Calculated properties

Within r2SCAN on HSE06 geometries, the point defect In$_{\mathrm{Zr}}$ in baddeleyite (ZrO$_{2}$) (charge 0, spin 1/2, about C1 symmetry, nucleus: Zr with 7 O at 2.09 to 2.20 Å, 2.09 Å from the atom with the most spin) (remark: a lower, rearranged state exists; the isotropic part is numerically unsure by about 3 MHz; the isotropic part lacks core polarization; in a test radical the isotropic part was over 25% off the all-electron value) is found to have a ⁹¹Zr Fermi contact term A$_{iso}$ of 11.8 MHz.
The W$_{\mathrm{Hf}}$–F$_{\mathrm{O}}$ complex in HfZrO$_{4}$ (space group Pc) (polar orthorhombic phase, Hf and Zr in alternate (001) planes, charge -1, spin 1, on the O site with 2 Hf and 1 Zr at a mean 2.11 Å, about C1 symmetry, nucleus: Zr with 7 O at 2.04 to 2.28 Å, 3.39 Å from the atom with the most spin) was studied in HSE06 (remark: hardly checked against measurements for such a metal; the isotropic part is numerically unsure by about 3 MHz; the isotropic part lacks core polarization), where its ⁹¹Zr Fermi contact term A$_{iso}$ equals -9.56 MHz.
The Zr$_{\mathrm{Hf}}$–Lu$_{\mathrm{Hf}}$ complex in monoclinic HfO$_{2}$ (space group P2$_{1}$/c) (charge 0, spin 1/2, about C1 symmetry, nucleus: Zr with 7 O at 2.01 to 2.27 Å, part of the defect, 3.8 Å from the atom with the most spin) was studied in DD-PBE0 on HSE06 geometries (remark: the isotropic part is numerically unsure by about 3 MHz; the isotropic part lacks core polarization), where its ⁹¹Zr Fermi contact term A$_{iso}$ equals 0.38 MHz.